Task: estimate the r2SCAN meta-GGA result for Hf2CoCuGe2 (P3m1).
Answer: formation energy -0.58 eV per atom

Task: estimate the r2SCAN meta-GGA result for the (103) surface of Ba3Y2O6 (I4/mmm).
Answer: surface energy 0.79 J/m²

Q: What does r2SCAN meta-GGA give for Mn5Fe5Si6 (Amm2)?
A: The volume is 12.0 Å³ per atom.

Q: What does derived from G0W0 from HSE06 give for Rb₂Pb₂S₃ (I2₁3)?
A: The widening of HSE06's gap by G0W0 is 0.71 eV.

Q: What does r2SCAN meta-GGA give for Zr₃N (P6₃22)?
A: The net magnetic moment is 0.00 μB per atom.

Task: estimate the r2SCAN meta-GGA result for Na3FeO3 (P21/c).
Answer: largest atomic moment 3.53 μB, magnetisation 0.00 T and lead of parallel spins over the best other order -205 meV per magnetic atom

Q: What does r2SCAN meta-GGA give for Nb4GaC2 (P63/mmc)?
A: The bulk modulus is 209 GPa.

Q: What does PBEsol+DMFT at 600 K with a fixed double counting, paramagnetic give for V₄GaC₃ (P6₃/mmc)?
A: The paramagnet's gap by DMFT is 0.0 eV, the mass enhancement by DMFT is 1.21, the electronic heat capacity coefficient γ by DMFT, per formula unit is 7.5 mJ/(mol K²), the largest instantaneous local moment along one axis by DMFT is 1.78 μB and the paramagnet's largest lasting local moment along one axis by DMFT is 0.11 μB.